formula, symmetry, system, method, remark, result
zinc aluminate spinel, -, "-2.25% uniaxial strain along [110], other dimensions held", r2SCAN+D4, -, theoretical E_g (direct) 4.847 eV
Zr2TiCu, P4/mmm, -, hybrid DFT (HSE06), -, lowest zone-center optical phonon frequency (negative if imaginary) 118.3 1/cm
yttrium silver platinum phosphide (Y2Ag3Pt3P2), Fmm2, -, DFT (PBEsol), -, average DOS within approximately ±0.4 eV of the Fermi level 0.406 states/eV per atom; isotropic shear modulus μ (Hill approximation) 49.77 GPa; polycrystalline Young's modulus (Hill) 132.1 GPa; maximum zone-centre vibrational frequency of the computational cell 377.4 1/cm; alloy formation enthalpy from the P4mm parent compounds YPt3P and YAg3P 77.94 meV/atom; ν_H 0.328
intermetallic TiSn, P6_3/mmc, -, rVV10, without LO-TO splitting, highest Γ-point phonon frequency 247 1/cm
InGa4P3Sb2, R3m, -, HISS, -, theoretical band gap 0.46 eV
Ga4PAsSb2, Pmm2, -, DFT (r2SCAN), -, lowest zone-center optical phonon frequency (negative if imaginary) 59.35 1/cm
DyPtSi3, I4mm, -, PBEsol+SOC, -, magnetic moment 0.90 Bohr magnetons per atom
intermetallic Zr2Ir3Cd2, R-3m, +2.4% uniaxial strain along [1-100], PET-OMat-S (machine-learned potential), -, strain energy 4.311 meV/atom; uniaxial normal stress (compression negative) 2.901 GPa
intermetallic CaLa2Ru, P4/mmm, -, DFT (PBEsol), -, mean atomic volume 30.6 A^3/atom
Zr4Nb4SiGe3, I4mm, -, PBEsol+DMFT, -, largest screened d-shell local moment in the paramagnetic phase 0.098 μ_B; instantaneous d-shell moment (maximum over sites) 1.712 μ_B; QP mass enhancement 1.047
Al2In2PAs3, P-4m2, -, DD-r2SCANH, -, theoretical band gap 1.92 eV
InGa2Te2, Cm, -, hybrid DFT (HSE06), -, average DOS within approximately ±0.4 eV of the Fermi level 0.271 states/eV per atom; alloy formation enthalpy from the R-3m parent compounds In3Te2 and Ga3Te2 4.325 meV/atom